revPBE predicts that NaCa2LaTi4O12 (space group P-42m) has a theoretical electronic band gap of 1.88 eV. PBEsol predicts that TiRh3 (space group Pm-3m) (on the lattice of TiPd3) has a density of electronic states g(E) within roughly 0.2 eV on either side of the Fermi level of 0.946 states/eV per atom and a Fermi-surface average of vF of 3.922 10⁵ m/s. PBEsol gives GaY2LaO6 (space group P3m1, No. 156) a cell volume per atom of 13.1 Å³/atom. optB88-vdW predicts that Hg2AsBr (space group P3m1) has a density of electronic states g(E) within roughly 0.2 eV on either side of the Fermi level of 0.153 states/eV per atom, a Fermi-surface average of vF of 3.311 10⁵ m/s, a Hill shear modulus of 3.65 GPa, an E_Hill of 10.48 GPa, a single-crystal elastic constant C11 of 46.63 GPa and a single-crystal elastic constant C12 of 36.04 GPa.